elemental phosphorus (Amm2); r2SCAN+rVV10 shifted to the HSE06 gap; refractive index at 589 nm (along a) 3.89; refractive index at 589 nm (along b) 3.50; refractive index at 589 nm (along c) 3.34; vs measured: P (tetragonal red (red P-IV)): refractive index = 2.72 (single crystal, in the basal plane); P (tetragonal): refractive index = 3.15 (at 589 nm, along c)
UCu<sub>2</sub>Tl<sub>2</sub>Se<sub>4</sub> (C2/m); r2SCAN+rVV10 shifted to the HSE06 gap; refractive index at 589 nm (at 4° from c) 3.11; refractive index at 589 nm (along b) 3.39; refractive index at 589 nm (nearly perpendicular to the bc plane) 3.42
C<sub>12</sub>H<sub>13</sub>N<sub>3</sub>O<sub>3</sub> (P-1); r2SCAN+rVV10 shifted to the HSE06 gap; refractive index at 589 nm (at 12° from a) 1.61; refractive index at 589 nm (at 46° from b) 1.99; refractive index at 589 nm (at 37° from c) 3.35
TmCaNaBr<sub>6</sub> (P-31c); r2SCAN+rVV10 shifted to the HSE06 gap; refractive index at 589 nm (across c) 1.83; refractive index at 589 nm (along c) 1.82
Cr<sub>2</sub>SeS<sub>3</sub> (P3m1); r2SCAN+rVV10 shifted to the HSE06 gap; refractive index at 589 nm (across c) 4.60; refractive index at 589 nm (along c) 3.56
ErCrO4 (I41/a); r2SCAN+U shifted to the HSE06 gap; refractive index at 589 nm (across c) 2.38; refractive index at 589 nm (along c) 2.24
MgK<sub>3</sub>Rb<sub>3</sub>Br<sub>8</sub> (R-3m); r2SCAN+rVV10 shifted to the HSE06 gap; refractive index at 589 nm (across c) 1.63; refractive index at 589 nm (along c) 1.62
TlLi<sub>2</sub>SbBr<sub>6</sub> (R-3); r2SCAN shifted to the HSE06 gap with spin–orbit coupling; refractive index at 589 nm (across c) 2.28; refractive index at 589 nm (along c) 2.32
La2GeRuO8 (C2); r2SCAN shifted to the HSE06 gap; refractive index at 589 nm (along b) 2.31; refractive index at 589 nm (at 57° from c) 2.58; refractive index at 589 nm (at 17° from a) 2.70
TiAg<sub>2</sub>SrS<sub>4</sub> (I222); r2SCAN shifted to the HSE06 gap; refractive index at 589 nm (along a) 3.02; refractive index at 589 nm (along b) 3.17; refractive index at 589 nm (along c) 2.62
InBeLa<sub>3</sub>S<sub>7</sub> (P6<sub>3</sub>); r2SCAN shifted to the HSE06 gap; refractive index at 589 nm (across c) 2.69; refractive index at 589 nm (along c) 2.67
Tl2NpBr2Cl4 (C2/m); r2SCAN+rVV10 shifted to the HSE06 gap; refractive index at 589 nm (along b) 1.98; refractive index at 589 nm (at 59° from c) 2.00; refractive index at 589 nm (at 23° from a) 2.00
CrIn<sub>2</sub>CsF<sub>6</sub> (Pnnm); r2SCAN+U shifted to the HSE06 gap; refractive index at 589 nm (along a) 1.76; refractive index at 589 nm (along b) 1.81; refractive index at 589 nm (along c) 1.82
orthorhombic SBTi; r2SCAN shifted to the HSE06 gap; refractive index at 589 nm (along a) 2.40; refractive index at 589 nm (along b) 2.45; refractive index at 589 nm (along c) 2.38
WFeLaO<sub>6</sub> (Pc); r2SCAN+U shifted to the HSE06 gap; refractive index at 589 nm (at 43° from c) 2.38; refractive index at 589 nm (at 42° from b) 2.38; refractive index at 589 nm (at 25° from a) 2.39
Cs2KNbBr6 (C2/m); r2SCAN+rVV10 shifted to the HSE06 gap; refractive index at 589 nm (at 6° from a) 1.69; refractive index at 589 nm (along b) 1.72; refractive index at 589 nm (nearly perpendicular to the ab plane) 1.76